Calculated properties

Task: estimate the r²SCAN result for O at the Σ5 (310)[001] symmetric tilt grain boundary in bcc Mo (one solute atom per 0.78 nm²) (remark: only its sign was checked against measurements).
Answer: free-surface minus interface segregation energy per solute atom (Rice-Wang, negative = embrittling), with the most stable site on either fracture surface -2.14 eV and ΔW_sep (solute at its lowest-energy fracture-surface site) -0.44 J/m2

Q: What does r²SCAN give for Mn impurity at the Σ9 (114)[1-10] symmetric tilt grain boundary in face-centered cubic Cu (one solute atom per 1.08 nm²) (remark: only its sign was checked against measurements)?
A: The Rice-Wang change in work of separation per solute atom, solute left in its as-cleaved position (negative if embrittling) is 0.08 eV and the ΔW_sep per unit area, no solute redistribution after cleavage is 0.01 J/m2.

Q: What does RPBE give for the C-doped (11-21)[1-100] symmetric tilt GB in hcp Ru (one solute atom per 0.84 nm²) (remark: only its sign in r2SCAN was checked against measurements)?
A: The Rice-Wang change in work of separation per solute atom, solute left in its as-cleaved position (negative if embrittling) is -1.20 eV.